- Ba3Al2Si3 in P-62m, temperature: 800: PET-MAD, by classical dynamics at 300 K linear thermal expansion at 300 K in dynamics under a universal potential 12.9 10⁻⁶/K